Computed values

Task: estimate the HSE06-D3(BJ)//r2SCAN+rVV10 with a ωB97M-V cluster correction result for the etch step (*Si)2(*SiCl)Si• + HBr(g) → (*Si)2(*SiCl)SiBr + H(g) (the dangling bond taking Br from HBr) on Si(100)-(2×1) slab fully Cl-capped at the dimers, one Cl per dimer atom (1.18 nm² cell) (remark: r2SCAN+rVV10 missed its lab check on barriers; semilocal DFT tends to lower or remove radicals' barriers).
Answer: activation barrier (from the adsorbed state) 0.81 eV, transition-state energy (relative to the separated reactants) 0.52 eV, reverse barrier (from the adsorbed products) 0.30 eV and overall barrier (largest rise from any state to a later one, desorption included) 0.81 eV

Task: estimate the HSE06-D3(BJ)//r2SCAN+rVV10 result for the etch step (*O)3Si(CH3) + HF(g) + HF(g) → (*O)3SiF + CH4(g) + HF(g) (HF replacing CH3, with a second HF as the proton's relay) on a-SiO₂ with Si-CH₃ species at an areal density of 4.1 nm⁻² (at the Si that starts bonded to O at 1.62, O at 1.64, O at 1.67 and C at 1.85 Å, whose 1.85 Å bond breaks, 1.45 nm² cell) (remark: r2SCAN+rVV10 missed its lab check on barriers; may include the release of crowding strain; one patch of a glass that a learned potential made; one site of one small amorphous model).
Answer: activation barrier (from the adsorbed state) 2.44 eV, transition-state energy (relative to the separated reactants) 1.59 eV and reverse barrier (from the adsorbed products) 3.55 eV